Formula; Symmetry; Case; Theory; Remark; Result
molecular O2 interstitial defect in amorphous InZnO (In/Zn = 2/1); -; next to a void, where at charge 0 it settles as molecular O2 in the triplet state, one O lacking metal bonds and the other forming a 2.56 Å bond to In; DD-PBE0; "a learned potential made the glass; not checked against measurements, and a related check on crystals missed; one site in one model"; effective U parameter (correlation energy) -0.29 eV
B4C (boron carbide); Cm; Cu in an interstitial position (Cu_i); r2SCAN with HSE06 band edges; "a lower state may be missing; such peaks were too low in GaN"; luminescence peak if a centre of charge -1 captures a hole radiatively 1.73 eV
gaseous benzotriazole; -; N atom (bonded to 2 N), isolated gas-phase molecule; r2SCAN ΔSCF on r2SCAN+rVV10 geometries; -; "N 1s photoelectron peak position on a vacuum-referenced binding-energy scale calibrated with one experimental line 406.16 eV; XPS chemical shift of N 1s vs. N bonded to 3 H in NH3(g) 0.64 eV; N 1s CLS in the initial-state approximation, relative to N bonded to 3 H in an isolated NH3 molecule 2.53 eV; final-state relaxation contribution to the N 1s chemical shift from nitrogen bonded to 3 hydrogen atoms in the free NH3 molecule -1.89 eV"
InGaZnO4 (R3m) with W on 25% of the Ga sites (3.1×10²¹ cm⁻³); -; crystal with Ga and Zn in separate layers, periodic array of neutral dopants, at the undoped r2SCAN lattice, site symmetry m, no spin-orbit coupling; TASK on r2SCAN geometries; "the same calculation in HSE06 missed its lab check; another form is close in energy, and other methods may prefer it; dopant states pin the Fermi level, so the carrier count is an estimate"; "cc component of the optical mass tensor for undoped host bands rigidly filled to the same electron density 0.376 mₑ; m*_opt ⊥ c (undoped host, rigid bands, same n) 0.366 mₑ"